We ran DFT-r2SCAN on an O atom (bonded to 1 In, 1 Ga and 1 Zn; 3.01 Å from the defect) at an O vacancy holding two H (charge 0; as two H on metals; the missing O was bonded to 1 In and 2 Ga; nearest metals Ga at 1.6 Å, In at 2.2 Å, Ga at 2.5 Å, Zn at 2.9 Å and Ga at 3.6 Å) in underdense amorphous InGaZnO<sub>4</sub> of density 5.53 g/cm³ (remark: such values missed their lab check; a learned potential made the glass) and found that its oxygen-17 quadrupolar coupling C_Q is 4.93 MHz and its quadrupole asymmetry parameter η is 0.65.